Calculated properties

Ag2MnSnS4 (space group I-42m) | DFT (PBE) (remark: doubtful) | density of states within about 0.2 eV of the Fermi energy 0.074 states/eV per atom | spin polarisation in the vicinity of the Fermi level 19.85 %
Ga₃InN₃Sb (space group Pmm2) | PBE+D3(BJ) | density of states within about 0.2 eV of the Fermi energy 0.136 states/eV per atom
NbSSe (space group P-6m2) | DFT-LDA | density of states within about 0.2 eV of the Fermi energy 0.853 states/eV per atom
Nb₂CN (space group P4/mmm) | DFT (PBE) | density of states within about 0.2 eV of the Fermi energy 0.416 states/eV per atom | average band velocity magnitude at EF 8.316 10⁵ m/s
Pb2SbVO6 (space group Amm2) | SCAN | density of states within about 0.2 eV of the Fermi energy 0.245 states/eV per atom | spin polarisation in the vicinity of the Fermi level 82.87 % | max. atomic spin moment ms 1.573 μB
PtLa₂O₄ (space group I4/mmm) | optB86b-vdW (remark: doubtful) | density of states within about 0.2 eV of the Fermi energy 0.272 states/eV per atom
PbRuFe₂ (space group Fm-3m) | AM05 | density of states within about 0.2 eV of the Fermi energy 1.172 states/eV per atom | average band velocity magnitude at EF 2.918 10⁵ m/s | spin polarisation in the vicinity of the Fermi level -52.53 % | max. atomic spin moment ms 2.379 μB
TmAu (space group Pm-3m), on the lattice of TmHg | PW91 (remark: doubtful: the average over energy may be far from the value at the Fermi level itself, and can even change the other way) | density of states within about 0.2 eV of the Fermi energy 4.233 states/eV per atom | average band velocity magnitude at EF 1.215 10⁵ m/s | spin polarisation in the vicinity of the Fermi level -82.96 %
InCuAsCl, 2D slab | LDA (VWN) (remark: doubtful) | density of states within about 0.2 eV of the Fermi energy 0.490 states/eV per atom
beta-AlCo, +3% [111] uniaxial strain | DFT (PBEsol) | density of states within about 0.2 eV of the Fermi energy 0.440 states/eV per atom | average band velocity magnitude at EF 3.129 10⁵ m/s | strain energy Es 10.38 meV atom⁻¹ | uniaxial stress σ (positive in tension) 9.544 GPa
Zr₂Hf₃N₅ (space group Immm), under biaxial strain of -2% in the (100) plane | r2SCAN meta-GGA | density of states within about 0.2 eV of the Fermi energy 0.276 states/eV per atom | strain energy Es 16.79 meV atom⁻¹ | average in-plane normal stress (+ tensile, − compressive) -11.84 GPa
Ru₃ZrSi₂Ge₂ (space group Pm), lattice parameters set to ZrPt₃Si₂Ge₂ values | TPSS | density of states within about 0.2 eV of the Fermi energy 0.577 states/eV per atom
PdCo₂Mn (space group P4mm) | DFT (PBE) | density of states within about 0.2 eV of the Fermi energy 0.713 states/eV per atom | average band velocity magnitude at EF 3.092 10⁵ m/s | spin polarisation in the vicinity of the Fermi level -48.81 % | max. atomic spin moment ms 3.438 μB
TiBr2 (space group P-3m1) | PBE+D3(BJ) | density of states within about 0.2 eV of the Fermi energy 0.786 states/eV per atom | average band velocity magnitude at EF 2.639 10⁵ m/s | spin polarisation in the vicinity of the Fermi level 16.34 % | max. atomic spin moment ms 0.149 μB
MnCoPdNi (space group Pmm2), -1% biaxial strain in the (001) plane | WC | density of states within about 0.2 eV of the Fermi energy 0.793 states/eV per atom | average band velocity magnitude at EF 2.804 10⁵ m/s | spin polarisation in the vicinity of the Fermi level -49.37 % | max. atomic spin moment ms 3.343 μB
Ti2V2Si3Ge (space group Pm) | r2SCAN+rVV10 | density of states within about 0.2 eV of the Fermi energy 0.637 states/eV per atom
InGa₂N₃ (space group P-3m1), lattice parameters set to Sc₂InN₃ values | AM05 (remark: doubtful) | density of states within about 0.2 eV of the Fermi energy 0.068 states/eV per atom
MoWCSi (space group P3m1), under biaxial strain of +2% in the (0001) plane | DFT (PBEsol) | density of states within about 0.2 eV of the Fermi energy 0.344 states/eV per atom | average band velocity magnitude at EF 4.299 10⁵ m/s | strain energy Es 14.22 meV atom⁻¹ | average in-plane normal stress (+ tensile, − compressive) 9.046 GPa
SnAu (space group Pnma) | r2SCAN meta-GGA | density of states within about 0.2 eV of the Fermi energy 0.398 states/eV per atom
B2 MoW | DFT (PBE) | density of states within about 0.2 eV of the Fermi energy 0.542 states/eV per atom | total energy with respect to the Cmmm structure -9.43 meV atom⁻¹
γ-TiCu (space group P4/nmm), +1.5% uniaxial strain along [110] | DFT (PBEsol) | density of states within about 0.2 eV of the Fermi energy 0.602 states/eV per atom | average band velocity magnitude at EF 3.864 10⁵ m/s | strain energy Es 1.480 meV atom⁻¹
WHfTaC₃ (space group Imm2), lattice parameters set to TaNbWC₃ values | DFT (PBE) | density of states within about 0.2 eV of the Fermi energy 0.329 states/eV per atom | direction-averaged Drude plasma frequency 6.439 eV | ρ0λ averaged over transport directions 8.923 10⁻¹⁶ Ω m²
FeTlO₃ (space group R-3c), under biaxial strain of -3% in the (10-10) plane | revTPSS | density of states within about 0.2 eV of the Fermi energy 0.447 states/eV per atom | spin polarisation in the vicinity of the Fermi level -44.88 % | max. atomic spin moment ms 2.729 μB
NiPdPtRu (space group Pmmm), lattice parameters set to FePtPdNi values | optB86b-vdW | density of states within about 0.2 eV of the Fermi energy 1.542 states/eV per atom | average band velocity magnitude at EF 2.825 10⁵ m/s | max. atomic spin moment ms 0.000 μB
Pd₂Pt (space group P-3m1) | AM05 | density of states within about 0.2 eV of the Fermi energy 1.915 states/eV per atom | average band velocity magnitude at EF 3.113 10⁵ m/s
PtRhO₄ (space group Cmmm) | DFT-LDA (remark: doubtful: the average over energy may be far from the value at the Fermi level itself, and can even change the other way) | density of states within about 0.2 eV of the Fermi energy 0.668 states/eV per atom
CdPtC₂ (space group P4/nmm), pressure: 10 GPa | DFT (PBE) | density of states within about 0.2 eV of the Fermi energy 0.076 states/eV per atom
HfTi₂CN₂ (space group P3m1), under biaxial strain of -3% in the (11-20) plane | DFT (PBEsol) | density of states within about 0.2 eV of the Fermi energy 0.327 states/eV per atom | strain energy Es 37.01 meV atom⁻¹ | average in-plane normal stress (+ tensile, − compressive) -19.89 GPa
TaTiSeTe₃ (space group P3m1), lattice parameters set to WTaSeTe₃ values | rev-vdW-DF2 | density of states within about 0.2 eV of the Fermi energy 0.913 states/eV per atom
In₂SbBi (space group P4mm) | DFT-LDA | density of states within about 0.2 eV of the Fermi energy 0.290 states/eV per atom | average band velocity magnitude at EF 6.431 10⁵ m/s
NiPtCo₂Fe₄ (space group Amm2), -2.4% [100] uniaxial strain | DFT (PBE) | density of states within about 0.2 eV of the Fermi energy 0.747 states/eV per atom | spin polarisation in the vicinity of the Fermi level -59.34 % | max. atomic spin moment ms 2.774 μB
MnCo (space group Pm-3m) | DFT (PBE) | density of states within about 0.2 eV of the Fermi energy 0.890 states/eV per atom | spin polarisation in the vicinity of the Fermi level 82.65 % | Hill shear modulus 104.1 GPa | Hill-averaged Young's modulus 265.1 GPa | elastic stiffness constant C11 295.3 GPa | elastic stiffness constant C12 144.6 GPa